Ni(CO)4 on Al/Ni-terminated NiAl(110) in the presence of preadsorbed CO (4.3 × 10¹⁴ cm⁻²), supercell area of 0.94 nm²; RPBE//rev-vdW-DF2 (remark: the same calculation in rev-vdW-DF2 missed its lab check on clean surfaces; an adsorbed state may be short-lived; it may split as it lands); adsorbate binding energy (negative = attractive): 0.41 eV; adsorption energy relative to that on the clean surface (positive = destabilized): 0.81 eV
SiH3 adsorbed on Si-terminated PtSi(011) (axes b < a < c) precovered with 17.7 Pt per nm², 1.58 nm² cell; rev-vdW-DF2 (remark: a bond is so stretched that an adsorbate may be little more than its pieces); Bader charge on the adsorbate (net): 0.89 e; work-function difference between the surface with and without the adsorbate: -0.17 eV; wavenumber of the stiffest harmonic adsorbate mode: 2110 1/cm
gaseous WOCl4, name: tetrachlorooxotungsten; binary-encounter-Bethe (BEB) theory on G0W0 levels//ωB97X-D3(BJ) (remark: not checked against measurements); total EI cross section (100 eV): 18.4 Å²; total EI cross section (200 eV): 14.5 Å²; total EI cross section (500 eV): 8.49 Å²; total EI cross section (1000 eV): 5.13 Å²
baddeleyite (ZrO2), Ca dopant on a Zr site adjacent to a Cl dopant on an O site, charge 0, spin 1/2, on the O site with 3 Zr at a mean 2.09 Å, about C1 symmetry, nucleus: Cl with 3 O at 2.43 to 2.68 Å, 3 Zr at 2.48 to 2.87 Å and 1 Ca at 2.59 Å, part of the defect, 2.43 Å from the atom with the most spin; DD-PBE0 on HSE06 geometries (remark: this charge is never the stable one); quadrupolar coupling constant C_Q of chlorine-35: 14.6 MHz; Voronoi spin population of the atom: 0.137 electrons
monoclinic (P21/c) HfO2 with La on 12.5% of the cation sites and compensating vacancies on 3.12% of the O sites, with the dopants filling adjacent cation planes in turn, normal to the polar phase's a axis, stress-free, Hf28La4O62 cell; r²SCAN+rVV10 (remark: not checked against measurements); energy referenced to the polar Pca21 structure: -22.0 meV per formula unit
adsorbate-free Ge(100) reconstructed p(2×2) with buckled dimers, reaction GaMe3 → GaMe2* + Me* (dissociative adsorption), 1.28 nm² supercell; r²SCAN+rVV10 (remark: this method missed its lab check on barriers; no saddle was found; the barrier from the intact adsorbed state is unknown); ΔE‡ (from the start of the path): 0.00 eV
thermal ALD of Cu on Cu(111) from Cu(hfac)2, then Zn(C2H5)2, doses: 10 Pa for 2 s then 100 Pa for 10 s, with 5 s purges, hfac: hexafluoroacetylacetonate; a mean-field microkinetic model on optB88-vdW//rev-vdW-DF2 (worse than guessing on published processes) (remark: this model missed its lab check; the window may not be saturated; the precursor already loosens a ligand as it lands; the model has no sink for the precursor's carbon, so any that stays limits growth); T_low of the atomic layer deposition window, scanned from 50 to 400 °C: 50 °C
rutile TiO2 in P42/mnm, Co on Ti's site, charge +2, spin 3/2, about Cs symmetry, nucleus: Co with 6 O at 1.81 to 1.91 Å, part of the defect, 1.83 Å from the atom with the most spin; PBEsol on HSE06 geometries (remark: a lower, rearranged state exists); Voronoi spin population of the atom: 0.955 electrons
In-Ga-Zn oxide (amorphous, 2:3:1 metal atomic ratio), In atom (neighbours O at 2.09, 2.12, 2.12, 2.18 and 2.47 Å; nearest metal Ga at 3.00 Å; 5.31 Å from the defect) at an O vacancy holding one H (charge 0; as H on metal; the missing O was bonded to 1 In and 2 Ga; nearest metals Ga at 1.7 Å, In at 2.2 Å, Ga at 2.4 Å, Ga at 3.4 Å and Ga at 3.8 Å); r²SCAN (remark: not checked against measurements; a learned potential made the glass; this method's Ga and In couplings were 30 to 70% too small in two measured radicals; the isotropic part lacks core polarization; this form is never the stable one in HSE06); isotropic hyperfine parameter a for In-115: 814 MHz; smallest-magnitude principal value of the ¹¹⁵In hyperfine tensor: 775 MHz; second-strongest principal hyperfine coupling to the indium-115 nucleus: 780 MHz; ¹¹⁵In hyperfine interaction along the principal axis of strongest coupling: 888 MHz
monoclinic HfO2 in #14, C dopant on an O site adjacent to a La dopant on a Hf site, charge 0, spin 1/2, on the O site with 4 Hf at a mean 2.20 Å, about C1 symmetry, nucleus: Hf with 6 O at 2.02 to 2.21 Å and 1 C at 2.49 Å, 2.49 Å from the atom with the most spin; HSE06 (remark: the isotropic part lacks core polarization); ¹⁷⁷Hf principal hyperfine coupling constant (smallest in magnitude): 67.8 MHz; ¹⁷⁷Hf HFC principal value A_ii (second largest in magnitude): 69.4 MHz; ¹⁷⁷Hf principal hyperfine coupling constant (largest in magnitude): 105 MHz
Ru(0001)-(1×1)-H with H in all fcc hollows, surface Ru atom (bonded to 3 H and 9 Ru, and to Si of the adsorbate; 0.2 Å above the adsorbate-free surface's top heavy atom) beside intact adsorbed SiCl2, coverage = 0.99/nm2; RPBE ΔSCF on r²SCAN+rVV10 geometries (remark: its lab check passed, but had no case like this; a bond of the surface opens); binding energy of the Ru 3d5/2 photoemission line (zero at the Fermi level, calibrated using one measured line): 280.01 eV; ΔE_B(Ru 3d5/2) relative to the substrate line: 0.02 eV
bare In0.5Ga0.5As(110), etch step *AsH2 + *AsH → *As + AsH3(g) (AsH3 forming from AsH2 and a neighbouring AsH; once the site has reacted with 3 HBr), 1.46 nm² cell; r²SCAN+rVV10 (remark: the alloy is an ordered stand-in; the initial surface may have a lower form); ZPE correction to E_a: -0.12 eV
adsorbate-free Pt(111), In atom (in CH3In; bonded to C, and to 3 Pt of the surface) of reacted InMe3 (split into CH3In (on Pt) and 2 × CH3 (on Pt)), coverage = 0.94/nm2; r²SCAN ΔSCF on r²SCAN+rVV10 geometries (remark: its lab check passed, but had no case like this; its calibration, in a metal, may not carry over; other products may be lower); binding energy of the In 3d5/2 photoemission line (zero at the Fermi level, calibrated using one measured line): 443.87 eV
gaseous Cr(CO)4(NMe3), name: tetracarbonyl(trimethylamine)chromium; G0W0@ωB97X-D3(BJ)//ωB97X-D3(BJ) (remark: not checked against measurements); binding energy of the occupied level numbered 13 from the HOMO, degenerate sets counted once: 15.3 eV; binding energy of the occupied level numbered 14 from the HOMO, degenerate sets counted once: 15.6 eV; binding energy of the occupied level numbered 15 from the HOMO, degenerate sets counted once: 17.1 eV; binding energy of the occupied level numbered 16 from the HOMO, degenerate sets counted once: 17.5 eV; binding energy of the occupied level numbered 17 from the HOMO, degenerate sets counted once: 17.7 eV; binding energy of the occupied level numbered 18 from the HOMO, degenerate sets counted once: 18.2 eV
adsorbate-free W(110), C atom (bonded to H and 2 C, and to 2 W of the surface) of intact adsorbed Mo(C6H6)2, coverage = 0.88/nm2; r²SCAN ΔSCF on r²SCAN+rVV10 geometries (remark: its lab check passed, but had no case like this; partly dissociated, with a bond stretched by over 18%); binding energy of the C 1s photoemission line (zero at the Fermi level, calibrated using one measured line): 284.44 eV
a 3-atom Nb cluster on bare β-Mo2N(001); PBEsol (remark: the same calculation in r2SCAN+rVV10 missed its lab check; reactions weren't searched for, so a lower one may exist); ΔE (surface-bond-breaking vs lowest-energy intact configuration): -0.51 eV
elementary step Co(CO)3* → Co(CO)2* + CO* over the Si termination of CoSi2(111) in the presence of preadsorbed cobalt (2.7 atoms/nm²), supercell area of 1.12 nm²; RPBE//rev-vdW-DF2 (remark: this method puts whole depositions too far uphill; the program warned about an electronic state); reaction energy with each species adsorbed separately: -0.29 eV
wurtzite AlN, S dopant on a N site adjacent to a Si dopant on an Al site, charge +1, spin 1/2, about Cs symmetry, nucleus: Al with 4 N at 1.87 to 1.90 Å, 4.94 Å from the atom with the most spin, mean of 2 alike; PBEsol on HSE06 geometries; quadrupole coupling constant C_Q(²⁷Al): 1.86 MHz; Voronoi spin population of the atom: 0.008 electrons
the aqueous cleavage of the Si-Si bond of SiH2(OH)-SiH3 (a cluster model of silicon) by F⁻ with NH4⁺, 3 further explicit waters, etchant at 1 mol/L, its parts already together, associative path; LC-ωPBE-D3(BJ)/SMD//B3LYP-D4 (remark: this method missed its lab check; the change with temperature is unreliable); log10 of the Eyring rate constant per bond (s⁻¹) at 80 °C and 1 M preassociated etchant: 0.2
amorphous oxide of In and Ga in the atomic ratio 1:1, O atom (bonded to 3 In; 3.03 Å from the defect) at an O vacancy (charge 0; the missing O was bonded to 2 In and 2 Ga; nearest metals In at 2.0 Å, Ga at 2.0 Å, Ga at 2.4 Å, In at 2.9 Å and In at 3.4 Å); HSE06 on r²SCAN geometries (remark: such values missed their lab check; a learned potential made the glass); ¹⁷O QCC (C_Q): 4.74 MHz
reaction Cu(dmap)2* → Cu(dmap)* + dmap* on Al-terminated θ-CuAl2(001) precovered with 2.7 CH3CH(CH2)CH3 per nm², 1.83 nm² cell, dmap: 1-dimethylamino-2-propoxide; harmonic transition-state theory on rev-vdW-DF2 (remark: this method missed its lab check on clean surfaces' barriers; the surface itself rearranges; the layer rearranges into a higher form than its reference, and a lower one may exist; the search may have missed a lower arrangement of the layer; any barrier to entering the layer is left out; may be too fast, as any rise to the separated fragments isn't counted); log10 of the reactive sticking coefficient at 300 °C, neglecting site blocking by the layer: 0.0
CF2 over fluorinated c-In2O3(111) (bixbyite, 10.1 F per nm²), coverage 0.56 × 10¹⁴ cm⁻², molecular state; r²SCAN+rVV10 (remark: electrons probably enter the slab's conduction band, so it's sensitive to the cell and method; a lower structure may have been missed; one of several forms of this termination); E_c^nl contribution to E_ads: -0.20 eV; adsorption-induced change in zero-point energy: 0.16 eV; maximum adsorbate vibrational wavenumber (harmonic approximation): 1244 1/cm
amorphous In-Ga-Zn oxide (In:Ga:Zn = 1:4:1), O atom (bonded to 2 Ga and 1 Zn at 1.82 to 2.00 Å) (the lower in coupling of 2 such), defect-free, quenched sample 4; r²SCAN (remark: such values missed their lab check; a learned potential made the glass); ¹⁷O QCC (C_Q): 4.70 MHz; asymmetry parameter η of the electric field gradient tensor: 0.66
zinc blende GaAs in #216, C at an interstitial site, overall spin moment 1 μB when the defect charge is +1, 2 μB when it is 0, metastable arrangement when it is +1; HISS (remark: the spin is unsure; such values missed their lab check); energy released on relaxing charge state +1 from the equilibrium geometry of charge state 0 to its own: 0.16 eV; Huang–Rhys factor on the q = +1 potential energy surface, starting from the q = 0 structure: 7.1; accepting-mode phonon energy ħΩ for charge state +1, along the +1/0 configuration coordinate: 22 meV; energy released on relaxing charge state 0 from the equilibrium geometry of charge state +1 to its own: 0.19 eV; Huang–Rhys factor on the q = 0 potential energy surface, starting from the q = +1 structure: 7.6; accepting-mode phonon energy ħΩ for charge state 0, along the +1/0 configuration coordinate: 24 meV